Calculated properties

hybrid DFT (HSE06) predicts that a H<sub>i</sub>-Cl<sub>O</sub> pair in corundum (Al<sub>2</sub>O<sub>3</sub>) (charge-state-specific ground-state geometry) (remark: not checked against measurements) has a defect relaxation volume for q = 0 of 16.3 Å^3, a dE_f/dε for biaxial strain in the (001) plane, tension positive, q = 0 of -508 meV/%, a strain sensitivity of the defect formation energy under [100] uniaxial tensile stress, signed minimum over orientations (q = 0) of -195 meV/% and a strain derivative of the defect formation energy for uniaxial stress along [100] (tensile strain positive), charge state 0, maximum over defect orientations of -159 meV/%.

DD-r2SCAN predicts that a F<sub>i</sub>-C<sub>Si</sub> pair in Si (charge-state-specific ground-state geometry) has a ΔV<sub>rel</sub> (q = +1, E<sub>F</sub> = E<sub>V</sub>) of -12.1 Å^3, a charge-state +1 relaxation volume, Fermi level pinned to the conduction band edge of -14.8 Å^3, a (dE_f/dε_∥)_min over orientations, (001) biaxial strain, tension positive, q = +1, E<sub>F</sub> = E<sub>VBM</sub> of 76 meV/%, a maximum dE_f/dε over defect orientations for biaxial tensile strain in the (001) plane, q = +1, E<sub>F</sub> at the VBM of 104 meV/%, a strain derivative of the defect formation energy for uniaxial stress along [110] (tensile strain positive), charge state +1, E<sub>F</sub> at the VBM, minimum over defect orientations of -10 meV/% and a strain coefficient of the formation energy (tension positive) for uniaxial loading along [110] with free lateral relaxation, most positive over orientations, charge +1, Fermi level at E<sub>V</sub> of 91 meV/%.

DD-r2SCAN predicts that N<sub>i</sub> in ZnO (charge-state-specific ground-state geometry) (remark: not checked against measurements) has a ΔV<sub>rel</sub> (q = +1, E<sub>F</sub> = E<sub>V</sub>) of 14.5 Å^3, a charge-state +1 relaxation volume, Fermi level pinned to the conduction band edge of 17.0 Å^3, a ∂E^f/∂ε<sub>biax</sub>, (001) plane, tensile ε > 0, q = +1, E<sub>F</sub> = VBM of -160 meV/%, a strain derivative of the defect formation energy for uniaxial stress along [100] (tensile strain positive), charge state +1, E<sub>F</sub> at the VBM, minimum over defect orientations of -52 meV/% and a strain coefficient of the formation energy (tension positive) for uniaxial loading along [100] with free lateral relaxation, most positive over orientations, charge +1, Fermi level at E<sub>V</sub> of -26 meV/%.

DD-r2SCAN predicts that Mn<sub>Si</sub> in zinc-blende SiGe (alloy with ordered site occupancies, energetically preferred defect structure taken separately for each charge) (remark: not checked against measurements) has a defect relaxation volume for q = 0 of 5.2 Å^3, a lowest (most negative or least positive) strain derivative of the formation energy among defect orientations, (001) biaxial tension, q = 0 of -77 meV/%, a largest (most positive or least negative) strain derivative of the formation energy among defect orientations, (001) biaxial tension, q = 0 of -17 meV/%, a strain sensitivity of the defect formation energy under [110] uniaxial tensile stress, signed minimum over orientations (q = 0) of -37 meV/% and a strain derivative of the defect formation energy for uniaxial stress along [110] (tensile strain positive), charge state 0, maximum over defect orientations of -8 meV/%.

DD-r2SCAN predicts that a Cu<sub>i</sub>-Si<sub>Hf</sub> pair in m-HfO<sub>2</sub> (charge-state-specific ground-state geometry) (remark: not checked against measurements) has a ΔV<sub>rel</sub> (q = +3, E<sub>F</sub> = E<sub>V</sub>) of 0.8 Å^3, a charge-state +3 relaxation volume, Fermi level pinned to the conduction band edge of 4.6 Å^3, a ∂E^f/∂ε<sub>biax</sub>, (001) plane, tensile ε > 0, q = +3, E<sub>F</sub> = VBM of 120 meV/% and a first derivative of the defect formation energy with respect to tensile strain, [100] uniaxial stress, q = +3, Fermi level pinned at the top of the valence band of 87 meV/%.

hybrid DFT (HSE06) gives Cl<sub>C</sub> in diamond (C) (charge-state-specific ground-state geometry) (remark: the spin is unsure) a defect relaxation volume for q = 0 of 11.7 Å^3, a lowest (most negative or least positive) strain derivative of the formation energy among defect orientations, (001) biaxial tension, q = 0 of -657 meV/%, a largest (most positive or least negative) strain derivative of the formation energy among defect orientations, (001) biaxial tension, q = 0 of -580 meV/%, a strain sensitivity of the defect formation energy under [110] uniaxial tensile stress, signed minimum over orientations (q = 0) of -400 meV/% and a strain derivative of the defect formation energy for uniaxial stress along [110] (tensile strain positive), charge state 0, maximum over defect orientations of -250 meV/%.

DFT (r2SCAN) predicts that P on Si's site in Ni2Si (Pnma) has a relaxation volume in a 192-site supercell of 0.3 Å^3, a d<sub>min</sub>(defect–Ni) of 2.22 Å, an off-center displacement of the P defect atom of 0.10 Å and a Bader charge on the P point-defect atom of -0.35 e.

DD-r2SCAN predicts that a v<sub>C</sub>-P<sub>Si</sub> pair in 4H-SiC (charge-state-specific ground-state geometry) (remark: not checked against measurements) has a ΔV<sub>rel</sub> (q = -1, E<sub>F</sub> = E<sub>V</sub>) of -2.0 Å^3, a charge-state -1 relaxation volume, Fermi level pinned to the conduction band edge of -2.5 Å^3, a ∂E^f/∂ε<sub>biax</sub>, (001) plane, tensile ε > 0, q = -1, E<sub>F</sub> = VBM of 141 meV/%, a strain derivative of the defect formation energy for uniaxial stress along [100] (tensile strain positive), charge state -1, E<sub>F</sub> at the VBM, minimum over defect orientations of -79 meV/% and a strain coefficient of the formation energy (tension positive) for uniaxial loading along [100] with free lateral relaxation, most positive over orientations, charge -1, Fermi level at E<sub>V</sub> of 179 meV/%.